Computed values

| Crystal | System | Theory | Remark | ΔG⦵ at 25 °C [kJ mol⁻¹] |
|---|---|---|---|---|
| aqueous conversion of [Cu(NO2)(H2O)5]⁺ (octahedral, doublet, ligand bound by 1 N) to [Cu(NO2)(H2O)3]⁺ (square planar, doublet, ligand bound by 1 N) | balanced by liquid water; ligand, in any protonation state: nitrite | LC-ωPBE-D3(BJ)/SMD//B3LYP-D4 with no outer waters | not checked against measurements | 6.2 |
| aqueous conversion of [WO3F(OH)]²⁻ (distorted trigonal bipyramidal, singlet) to [WO2F(OH)3]²⁻ (octahedral, singlet) | balanced with H2O(l) | r²SCAN-D4/SMD//B3LYP-D4 with no outer waters | not checked against measurements | 14.2 |
| aqueous conversion of [Cu(C6H5O7)(H2O)3]⁻ (octahedral, doublet, ligand bound by 1 alcohol OH and 2 carboxyl O, protonated at coordinated alcohol O) to [Cu(C6H5O7)(H2O)4]⁻ (octahedral, doublet, ligand bound by 1 alcohol OH and 1 carboxyl O, protonated at coordinated alcohol O) | balanced by liquid water; ligand, in any protonation state: citrate | LC-ωPBE-D3(BJ)/SMD//B3LYP-D4 with no outer waters | not checked against measurements | 26.1 |
| aqueous conversion of [B(C4H4O6)(OH)] (trigonal planar, singlet, ligand bound by 2 alcohol O, protonated at carboxyl O ×2) to [B(C4H5O6)(OH)2] (trigonal planar, singlet, ligand bound by 1 alcohol O, protonated at alcohol O and carboxyl O ×2) | balanced by liquid water; ligand, in any protonation state: L-tartrate | PBE0-D3(BJ)/SMD//B3LYP-D4 with no outer waters | not checked against measurements | 10.4 |
| aqueous conversion of [Sc(HPO4)(H2O)5]⁺ (capped trigonal prismatic, singlet, ligand bound by 2 phosphoryl O, protonated at phosphoryl O) to [Sc(HPO4)(H2O)7]⁺ (square antiprismatic, singlet, ligand bound by 1 phosphoryl O, protonated at phosphoryl O) | balanced by liquid water; ligand, in any protonation state: phosphate | ωB97M-V/SMD//B3LYP-D4 with 12 explicit outer waters and a learned potential's vibrations | not checked against measurements; unsure by about 10 kJ/mol | 22.0 |
| aqueous conversion of [Zr(H2PO4)(OH)(H2O)6]²⁺ (dodecahedral, singlet, ligand bound by 1 phosphoryl O, protonated at phosphoryl O ×2) to [Zr(H2PO4)(OH)(H2O)5]²⁺ (pentagonal bipyramidal, singlet, ligand bound by 1 phosphoryl O, protonated at phosphoryl O ×2) | balanced by liquid water; ligand, in any protonation state: phosphate | r²SCAN-D4/SMD//B3LYP-D4 with no outer waters | not checked against measurements | 4.3 |
| aqueous conversion of [Cu(C5H7O2)(OH)(H2O)3] (octahedral, doublet, ligand bound by 2 carbonyl O) to [Cu(C5H7O2)(OH)(H2O)] (square planar, doublet, ligand bound by 2 carbonyl O) | balanced by liquid water; ligand, in any protonation state: acetylacetonate | ωB97M-V/SMD//B3LYP-D4 with 12 explicit outer waters and a learned potential's vibrations | not checked against measurements; unsure by about 10 kJ/mol | 7.0 |
| aqueous conversion of [ZrBr(OH)3(H2O)2] (distorted octahedral, singlet) to [ZrBr(OH)3(H2O)3] (pentagonal bipyramidal, singlet) | balanced with H2O(l) | LC-ωPBE-D3(BJ)/SMD//B3LYP-D4 with no outer waters | not checked against measurements | 45.7 |
| aqueous conversion of [MoO3(C2H5O2)]⁻ (trigonal bipyramidal, singlet, ligand bound by 1 alcohol O and 1 alcohol OH, protonated at coordinated alcohol O) to [MoO2(C2H4O2)(OH)(H2O)]⁻ (octahedral, singlet, ligand bound by 2 alcohol O) | balanced by liquid water; ligand, in any protonation state: ethylene glycol | ωB97M-V/SMD//B3LYP-D4 with 12 explicit outer waters and a learned potential's vibrations | not checked against measurements; unsure by about 10 kJ/mol | 11.0 |
| the aqueous conversion of [Hf(C2H3O2)(OH)5]²⁻ (distorted pentagonal bipyramidal, singlet, ligand bound by 2 carboxyl O) to [Hf(C2H3O2)(OH)5]²⁻ (octahedral, singlet, ligand bound by 1 carboxyl O) | ligand, in any protonation state: acetate | PBE0-D3(BJ)/SMD//B3LYP-D4 with no outer waters | not checked against measurements | -8.1 |
| aqueous conversion of [VOF2(H2O)3]⁺ (distorted octahedral, singlet) to [VOF2(H2O)2]⁺ (square pyramidal, singlet) | balanced with H2O(l) | PBE0-D3(BJ)/SMD//B3LYP-D4 with no outer waters | not checked against measurements | 7.3 |
| aqueous conversion of [Sr(C6H5O7)(H2O)5]⁻ (dodecahedral, singlet, ligand bound by 1 alcohol OH and 2 carboxyl O, protonated at coordinated alcohol O) to [Sr(C6H5O7)(H2O)5]⁻ (dodecahedral, singlet, ligand bound by 3 carboxyl O, protonated at alcohol O) | ligand, in any protonation state: citrate | PBE0-D3(BJ)/SMD//B3LYP-D4 with no outer waters | not checked against measurements | 15.9 |
| aqueous conversion of [Cu(C2H5O7P2)(OH)(H2O)2]²⁻ (square pyramidal, doublet, ligand bound by 2 phosphoryl O, protonated at alcohol O and phosphoryl O) to [Cu(C2H5O7P2)(OH)(H2O)2]²⁻ (square planar, doublet, ligand bound by 1 phosphoryl O, protonated at alcohol O and phosphoryl O) | ligand, in any protonation state: 1-hydroxyethane-1,1-diphosphonate | PBE0-D3(BJ)/SMD//B3LYP-D4 with no outer waters | not checked against measurements | 13.7 |
| aqueous conversion of [NbF5(H2O)2] (capped trigonal prismatic, singlet) to [NbF5(H2O)] (octahedral, singlet) | balanced with H2O(l) | ωB97M-V/SMD//B3LYP-D4 with 12 explicit outer waters and a learned potential's vibrations | not checked against measurements; unsure by about 10 kJ/mol | 5.0 |
| aqueous conversion of [WO2(HPO4)(OH)(H2O)2]⁻ (distorted octahedral, singlet, ligand bound by 1 phosphoryl O, protonated at phosphoryl O) to [WO2(HPO4)(OH)(H2O)]⁻ (octahedral, singlet, ligand bound by 2 phosphoryl O, protonated at phosphoryl O) | balanced by liquid water; ligand, in any protonation state: phosphate | PBE0-D3(BJ)/SMD//B3LYP-D4 with no outer waters | not checked against measurements | -4.9 |
| aqueous conversion of [Si(C2H3O2)2(OH)2(H2O)] (trigonal bipyramidal, singlet, ligand bound by 2 carboxyl O) to [Si(C2H3O2)2(OH)2] (tetrahedral, singlet, ligand bound by 2 carboxyl O) | balanced by liquid water; ligand, in any protonation state: acetate | ωB97M-V/SMD//B3LYP-D4 with 12 explicit outer waters and a learned potential's vibrations | not checked against measurements; unsure by about 10 kJ/mol | 2.0 |
| aqueous conversion of [Ga(H2PO4)2(H2O)4]⁺ (octahedral, singlet, ligand bound by 2 phosphoryl O, protonated at phosphoryl O ×4) to [Ga(H2PO4)(H3PO4)(OH)(H2O)3]⁺ (octahedral, singlet, ligand bound by 2 phosphoryl O, protonated at phosphoryl O ×5) | balanced by liquid water; ligand, in any protonation state: phosphate | ωB97M-V/SMD//B3LYP-D4 with no outer waters | not checked against measurements | 9.8 |
| aqueous conversion of [Bi(NH3)4(H2O)4]³⁺ (distorted dodecahedral, singlet) to [Bi(NH3)4(H2O)3]³⁺ (pentagonal bipyramidal, singlet) | balanced with H2O(l) | PBE0-D3(BJ)/SMD//B3LYP-D4 with no outer waters | not checked against measurements | -3.5 |
| aqueous conversion of [NbOF(OH)4]²⁻ (octahedral, singlet) to [NbO2F(OH)2]²⁻ (trigonal bipyramidal, singlet) | balanced with H2O(l) | ωB97M-V/SMD//B3LYP-D4 with no outer waters | not checked against measurements | 5.2 |
| aqueous conversion of [Cu(C5H7NO4)(H2O)3] (square pyramidal, doublet, ligand bound by 1 amine N and 1 carboxyl O) to [Cu(C5H7NO4)(H2O)] (square planar, doublet, ligand bound by 1 amine N and 2 carboxyl O) | balanced by liquid water; ligand, in any protonation state: L-glutamate | PBE0-D3(BJ)/SMD//B3LYP-D4 with no outer waters | not checked against measurements | 1.1 |
| aqueous conversion of [VOCl(OH)2(H2O)]⁻ (trigonal bipyramidal, doublet) to [VOCl(OH)2]⁻ (tetrahedral, doublet) | balanced with H2O(l) | LC-ωPBE-D3(BJ)/SMD//B3LYP-D4 with no outer waters | not checked against measurements | 12.9 |
| aqueous conversion of [CrF(OH)3(H2O)2]⁻ (octahedral, quartet) to [CrF(OH)3(H2O)]⁻ (square pyramidal, quartet) | balanced with H2O(l) | LC-ωPBE-D3(BJ)/SMD//B3LYP-D4 with no outer waters | not checked against measurements | 14.1 |
| the aqueous conversion of [CuI(H2O)4]⁺ (square pyramidal, doublet) to [CuI(H2O)3]⁺ (square planar, doublet) | balanced by liquid water | r²SCAN-D4/SMD//B3LYP-D4 with no outer waters | not checked against measurements | 17.1 |
| the aqueous conversion of [Ti(NO2)(OH)3(H2O)] (distorted octahedral, singlet, ligand bound by 2 O) to [TiO(NO2)(OH)(H2O)3] (octahedral, singlet, ligand bound by 1 O) | balanced by liquid water; ligand, in any protonation state: nitrite | LC-ωPBE-D3(BJ)/SMD//B3LYP-D4 with no outer waters | not checked against measurements | 22.3 |